According to DD-PBE0 on HSE06 geometries, Al on La's site next to a vacancy of O in hexagonal La2O3 (space group P-3m1) (charge -1, spin 1/2, on the O site with 4 La at a mean 2.39 Å, about Cs symmetry, nucleus: La with 7 O at 2.37 to 2.81 Å, 3.91 Å from the atom with the most spin) (remark: hardly checked against measurements for such a metal; the orbital term is left out, and may be large; the isotropic part lacks core polarization) has an isotropic HFCC for lanthanum-139 of -7.85 MHz and a b(¹³⁹La) (A∥ = a_iso + 2b) of 2.65 MHz.